Simulation summary

compound & space group & case & method & remark & result \\
\hline
tetragonal Y2BiO2 & I4/mmm, No. 139 & v_Y (q = 0), -0.75% biaxial epitaxial strain on (001) (ordered-phase indexing), 25-atom simulation cell & GGA-PBEsol & - & near-Fermi-level density of states (DOS, window half-width ≈ 0.4 eV) 0.227 states/eV per atom \\
ZrSSe & - & v_Se (q = 0) (site 2 of 3) in a sheet, 24-atom host supercell & PW91 & doubtful & workfunction 5.0 eV \\
cubic CeLaRu4 & F-43m, No. 216 & Y_Ce, site fraction 1/4 & GGA-PBEsol & - & energy of substitution 0.1 eV \\
Li3LaBi2 & - & (10-10) film, about 12 Å thick, with Ag for the outermost Li & GGA-PBEsol & - & average nearest-neighbor distance 2.846 Å; thickness t measured between outermost atomic centres 11.01 Å; nearest-neighbor distance between a substituted site and the rest of the film 2.702 Å \\